We ran MACE-MPA-0 (machine-learned potential) on the (110) surface plane of tetragonal ScHfZnIn intermetallic in P4mm, tetragonal (thickness t = 6.7 Å) and found that its surface energy is 1.27 J/m2.
We ran HSE06 on the (001) surface plane of monoclinic Ag2Cu3Al intermetallic in P2/m, monoclinic (thickness t = 13.1 Å) (remark: doubtful: it includes the strain energy of another functional's geometry) and found that its surface energy is 1.11 J/m2.
We ran r2SCAN on the (001) surface of HfTi2Sb in Cmcm (7.8 Å film) and found that its surface energy is 1.88 J/m2.
When the (100) surface plane of tetragonal nickel gallium phosphide (Ni7GaP2) in I4/mmm, tetragonal (thickness t = 7.2 Å) is calculated with PBEsol, the surface energy is 1.95 J/m2.
We ran PBEsol+SOC on the (001) surface plane of orthorhombic erbium cobalt silicide (ErCoSi2) in Cmcm, orthorhombic (thickness t = 3.9 Å) and found that its surface energy is 1.70 J/m2.
When the (100) surface of Pt2CuAl in I4/mmm (4.0 Å film) is calculated with r²SCAN+SOC, the surface energy is 2.00 J/m2.
When the (100) surface plane of tetragonal barium cadmium bismuth fluoride (BaCdBiF) in P4/nmm, tetragonal (thickness t = 6.9 Å) is calculated with HISS+SOC (remark: doubtful: it includes the strain energy of another functional's geometry), the surface energy is 0.48 J/m2.
We ran rMS-RPBEl on the (100) surface plane of tetragonal MgGa2Al2 intermetallic in I4/mmm, tetragonal (thickness t = 4.1 Å) (remark: doubtful: it includes the strain energy of another functional's geometry) and found that its surface energy is 0.80 J/m2.